Calculated properties

diffusion of the N self-interstitial along the (10-11) twin boundary in WC-type TaN | r2SCAN meta-GGA (remark: not checked against measurements) | segregation energy from the same defect in bulk TaN (negative if bound): -3.90 eV